formula, symmetry, system, theory, remark, energy relative to the Amm2 ordering with 40% unlike pairs [meV/atom]
Hf2Zr2RuRh3, Pm, "Amm2-ordered, unlike-pair fraction 20%", HSE, doubtful: it includes the strain energy of another functional's geometry, 34.21